DFT results

Crystal & Method & Remark & Shortest interatomic distance to Ta at the top of the lowest hopping barrier [Å] & Vertical distance above the clean surface's outermost atom at the saddle of the minimum-barrier hop [Å] & Bader partial charge at the lowest-barrier hop's transition state [e] & Absolute Hirshfeld spin moment of the adatom at the saddle point of the easiest hop [μ_B] \\
\hline
a single Ru adatom on Ta(110) with Zn in a quarter of its top layer & r²SCAN+rVV10 & the added element's arrangement is assumed & 2.31 & 1.60 & -0.81 & 0.00 \\